At the r2SCAN level, the Si_i defect in alpha-quartz SiO2 (space group #154) (charge-state-specific ground-state geometry) (remark: a doubtful state; the supercell may bias an open shell's anisotropy; depends on the cell's size; not checked against measurements) shows a slope of the formation energy with tensile biaxial strain in the (001) plane (charge +1, Fermi level at the valence band top) of -182 meV/%, a slope of the formation energy with tensile strain under uniaxial stress along [100] (charge +1, Fermi level at the valence band top, minimum over orientations) of -115 meV/% and a slope of the formation energy with tensile strain under uniaxial stress along [100] (charge +1, Fermi level at the valence band top, maximum over orientations) of -23 meV/%. At the a collision-limit estimate on ωB97M(2)//PBE0-D3(BJ) level, the gas-phase reaction ZrCl3(NH2) → ZrCl3 + NH2 (remark: not checked against measurements) shows a log10 of an upper bound on the high-pressure rate constant in s⁻¹ (200 °C) of -28.8, a log10 of an upper bound on the high-pressure rate constant in s⁻¹ (300 °C) of -20.9 and a log10 of an upper bound on the high-pressure rate constant in s⁻¹ (400 °C) of -15.3. According to rev-vdW-DF2, F in place of one Ir atom 2.3 Å below the Al/Ir-terminated IrAl(110) surface (F relaxes off the site) has a height of F above the clean surface's top atoms of -1.89 Å, a displacement of F from the lattice site of 0.83 Å, a distance from F to the nearest Al of 2.04 Å, a Bader charge of F of -0.95 e and a largest displacement of a host atom of 0.19 Å. At the r²SCAN-D4//ωB97X-D3(BJ) level, dissociative electron attachment to gas-phase (AlF3)2 yielding AlF3⁻ and AlF3 (remark: not checked against measurements) shows a thermochemical threshold energy at 0 K of 1.10 eV. According to r²SCAN ΔSCF on r²SCAN+rVV10 geometries, a surface P atom (bonded to 3 In, and to F of the adsorbate; 0.4 Å below the adsorbate-free surface's top heavy atom) beside reacted XeF2 (split into Xe (with no bond to the surface), F (on P) and F (on In)) on bare InP (110) substrate (adsorbate coverage of 0.68 per nm²) (remark: its lab check passed, but had no case like this; other products may be lower) has a core-level P 2p3/2 binding energy (from the vacuum level of the adsorbate-free surface, calibrated to one measured line) of 135.25 eV, a core-level P 2p3/2 binding-energy shift (relative to the substrate's own line) of 1.93 eV, an initial-state part of the P 2p3/2 shift (relative to the substrate's own line) of 1.47 eV and a final-state (screening) part of the P 2p3/2 shift (relative to the substrate's own line) of 0.46 eV. At the DD-r²SCAN level, the Ge_i defect in diamond-cubic Ge (charge-state-specific ground-state geometry) shows a lowest principal value of the elastic dipole (positive if it expands the crystal) (charge 0) of 7.6 eV, a middle principal value of the elastic dipole (positive if it expands the crystal) (charge 0) of 9.5 eV and a highest principal value of the elastic dipole (positive if it expands the crystal) (charge 0) of 16.2 eV. According to PBE0-D3(BJ)//ωB97X-D3(BJ), the gas-phase reaction MoO2Br2 + C6H5OH → MoO(OC6H5)(OH)Br2 (second reactant: a molecular model of a phenolic hydroxyl; surface modeled: an oxidised carbon mask, or a resist) (remark: not checked against measurements) has a reaction enthalpy at 298 K of -28.9 kJ/mol. According to harmonic transition-state theory on r²SCAN+rVV10//rev-vdW-DF2, the reaction RuCl4* + SiI3* → RuCl3* + SiClI3* on Ru/Si-terminated CsCl-type RuSi(110) (remark: the same calculation in rev-vdW-DF2 missed its lab check on barriers; the path may rise further; only an estimate, as no saddle converged; further bonds break past the saddle) has a log10 of the forward rate constant in s⁻¹ (200 °C, per site at unit coverages) of -1.6, a log10 of the forward rate constant in s⁻¹ (300 °C, per site at unit coverages) of 1.1, a log10 of the forward rate constant in s⁻¹ (400 °C, per site at unit coverages) of 2.9 and a log10 of the backward rate constant in s⁻¹ (300 °C, per site at unit coverages) of 12.0. According to B2GP-PLYP-D3(BJ)//ωB97X-D3(BJ), gaseous IrH(PF3) (name: hydrido(trifluorophosphine)iridium) (remark: not checked against measurements; includes a large, rough spin-orbit shift) has an adiabatic electron affinity of 2.22 eV. According to r²SCAN-D4//PBE0-D3(BJ), the gas-phase reaction HCl → Cl + H (remark: not checked against measurements) has a reaction enthalpy at 298 K of 427.4 kJ/mol. According to HSE06 on r²SCAN geometries, an O atom (bonded to 2 In, 1 Ga and 1 Zn; 3.34 Å from the defect) at interstitial H (charge -1; as a hydroxyl; nearest metals In at 2.6 Å, Ga at 2.6 Å, Ga at 3.1 Å, In at 3.3 Å and Ga at 3.4 Å) in low-density a-InGaZnO4 (ρ = 5.53 g/cm³) (remark: such values missed their lab check; a learned potential made the glass; metals trap two of the electrons, and in HSE06 such forms are almost never as stable as charge +1; the sign means little, as η is near 1) has a quadrupole coupling C_Q of ¹⁷O of 2.75 MHz. According to harmonic transition-state theory on r²SCAN+rVV10//rev-vdW-DF2, SiI2CH3* dissociation to SiICH3* + I* at the (111) surface of copper (remark: the same calculation in rev-vdW-DF2 missed its lab check on barriers; the saddle is mainly another motion than the bond's breaking; further bonds break past the saddle) has a log10 of the forward rate constant in s⁻¹ (200 °C) of 7.1, a log10 of the forward rate constant in s⁻¹ (300 °C) of 8.3, a log10 of the forward rate constant in s⁻¹ (400 °C) of 9.3 and a log10 of the backward rate constant in s⁻¹ (300 °C, per site at unit coverages) of 13.1. According to transition-state theory on r²SCAN+rVV10, (2,4-dimethylpentadienyl)(ethylcyclopentadienyl)ruthenium adsorbed on a full inhibitor layer of trimethoxy(propyl)silane (bound by Si(nPr)(OMe)3 → SiC6H15O3* + ½ H2; 1.9 per nm²) on clean Ru(0001) surface (at a gas pressure of 10 Pa, in a 1.57 nm² simulation cell) (remark: not checked against measurements; with estimated vibrations) has a log10 of the equilibrium fractional coverage by the intact molecule, ignoring reactions (250 °C) of -8.5. According to binary-encounter-Bethe (BEB) theory on Hartree-Fock orbitals with an ωB97M-V threshold, gaseous PbI4 (name: lead tetraiodide) (remark: not checked against measurements; too low, as an outer core shell is left out) has an electron-impact ionization rate coefficient (Maxwellian electrons, kT = 2 eV) of 1.6e-15 m³/s, an electron-impact ionization rate coefficient (Maxwellian electrons, kT = 3 eV) of 1.1e-14 m³/s, an electron-impact ionization rate coefficient (Maxwellian electrons, kT = 5 eV) of 6e-14 m³/s and an electron-impact ionization rate coefficient (Maxwellian electrons, kT = 10 eV) of 2.4e-13 m³/s. At the HSE06 on r²SCAN geometries level, a Zn atom (bonded to 5 O; 3.74 Å from the defect) at an O vacancy holding two H (charge +2; as one H on metal and a hydroxyl; the missing O was bonded to 1 In, 1 Ga and 2 Zn; nearest metals Ga at 1.9 Å, Zn at 2.0 Å, Zn at 2.2 Å, In at 3.1 Å and Ga at 3.5 Å) in a-InGaZnO (In:Ga:Zn = 1:3:6) (remark: such values missed their lab check; a learned potential made the glass) shows a quadrupole coupling C_Q of ⁶⁷Zn of 19.2 MHz. According to optB88-vdW//rev-vdW-DF2, the reaction NH* → H* + N* on Al-terminated θ-CuAl2(001) (remark: the same calculation in rev-vdW-DF2 missed its lab check) has an activation barrier from the adsorbed reactant of 1.76 eV. According to scalar-relativistic CCSD(T), an isolated pair of neutral He and Re atoms (lowest electronic state found, head-on collision, by centre-of-mass energy) (remark: not checked against measurements) has a distance of closest approach (at 300 eV) of 0.4732 Å, a distance of closest approach (at 1000 eV) of 0.2988 Å and a distance of closest approach (at 3000 eV) of 0.1835 Å. At the r²SCAN+rVV10//rev-vdW-DF2 level, the reaction Mo(cyclo[CCHCHCHCH])(CO)2(NO)* → Mo(CO)2(NO)* + cyclo[CCHCHCHCH]* on Mo(111) (remark: the same calculation in rev-vdW-DF2 missed its lab check; the barrier may be far too high, as the path may not begin at the reactant's lowest pose; no saddle was found on the path) shows an energy of the proposed path's top above the adsorbed reactant of 0.39 eV. According to LAK ΔSCF on r²SCAN geometries, a metal with a share of the trapped electrons at an O vacancy (charge 0) in amorphous In-Ga oxide (In:Ga = 1:1) (remark: not checked against measurements; a learned potential made the glass; some sites may ionize in a larger cell; some sites aren't minima in HSE06; some sites include a lasting rearrangement of the glass) has a core-level In 3d binding-energy shift (relative to its element's mean in the defect-free film, mean over 17 sites where that is In) of -0.34 eV, a core-level In 3d binding-energy shift (relative to its element's mean in the defect-free film, lowest of 17 sites where that is In) of -0.87 eV, a core-level In 3d binding-energy shift (relative to its element's mean in the defect-free film, highest of 17 sites where that is In) of 0.18 eV, a scatter (1σ) of the core-level In 3d binding-energy shift (over 17 sites where that is In) of 0.27 eV, a core-level In 3d binding-energy shift (relative to its element's mean in the defect-free film, mean over the 12 sites where it's bonded to 4 O) of -0.33 eV and a core-level In 3d binding-energy shift (relative to its element's mean in the defect-free film, mean over the 3 sites where it's bonded to 5 O) of -0.46 eV. According to optB88-vdW//rev-vdW-DF2, the dissociation of SiCl2N(C(CH3)(NCH(CH3)2))(CH(CH3)2)* into SiClN(C(CH3)(NCH(CH3)2))(CH(CH3)2)* and Cl* on the Si-terminated CoSi2(111) surface (remark: the same calculation in rev-vdW-DF2 missed its lab check) has an activation barrier from the adsorbed reactant of 0.53 eV. At the HSE06 on r²SCAN+rVV10 geometries level, (Zn, Hf)-codoped GaN in the rocksalt structure (4.17% and 4.17% of cation sites, respectively) (zero stress, one Ga44Zn2Hf2N48 special quasirandom structure (SQS)) (remark: not checked against measurements) shows a highest filled level relative to the wurtzite phase's (aligned at the anions) of 0.20 eV and a lowest empty level relative to the wurtzite phase's (aligned at the anions) of -1.07 eV. At the scalar-relativistic LDA level, a free pair of neutral molybdenum and thallium atoms (CM-frame energies, classical scattering off the repulsive wall of the lowest electronic state found) (remark: not checked against measurements) shows a momentum-transfer cross section (at 100 eV) of 5.57 Å², a momentum-transfer cross section (at 300 eV) of 3.57 Å², a momentum-transfer cross section (at 1000 eV) of 2.06 Å² and a momentum-transfer cross section (at 3000 eV) of 1.15 Å². At the HSE06 on r²SCAN geometries level, an In atom (bonded to 6 O at 2.12 to 2.46 Å) in a-InGaZnO (In:Ga:Zn = 2:2:1) (quenched structure 4, no defects) (remark: such values missed their lab check, which had only other elements; a learned potential made the glass) shows a quadrupole coupling C_Q of ¹¹⁵In of 216 MHz. According to ωB97M-V//ωB97X-D3(BJ), gas-phase abstraction from ZnCl2 by CH3 to form ZnCl and CH3Cl (remark: this method missed its lab check on activation energies) has an activation enthalpy at 298 K (from separated reactants, doublet path) of 100.7 kJ/mol.